Computed values

crystal	space group	system	functional	result	lab value
GeSiO4	#65	uniaxial strain ε = +1.2% along [001]	PBEsol	lowest optical phonon at the zone centre (negative if imaginary) 185.9 cm⁻¹; mean electronic relative permittivity 3.921	-
NbTi3O8	#12	(100) in-plane biaxial strain of +2.4%	GFN1-xTB (tight binding)	volume 9.7 Å³ per atom	-
Ta3SbO10	#99	-	PBEsol	theoretical band gap 1.39 eV	-
AuAg2Bi2	#64	-	PBE	density of states within about 0.2 eV of the Fermi level 0.447 states/eV per atom	-
YLuSbBi	#160	constrained to the YLuAsBi lattice	r2SCAN	theoretical band gap 0.00 eV	-
Ba3EuSi8	#65	-	SevenNet-l3i5 (machine-learned potential)	volume 24.5 Å³ per atom	-
ferroelectric sodium nitrite	-	uniaxial strain ε = -1.6% along [001]	PBEsol	lowest optical phonon at the zone centre (negative if imaginary) 129.7 cm⁻¹; mean electronic relative permittivity 2.289; long-wavelength refractive index (mean over directions) 1.513	unstrained NaNO2 (orthorhombic, Imm2): refractive index = 1.34 (single crystal, least principal value)
NaBaIn2GaP4	#111	uniaxial strain ε = -1.5% along [001]	PBE	lattice constant a 6.535 Å; lattice constant c 5.998 Å; density 3.783 g/cm³; mean distance to the nearest neighbour 2.639 Å; shortest distance from Na to its first shell of neighbours 2.568 Å; longest distance from Na to its first shell of neighbours 2.568 Å	-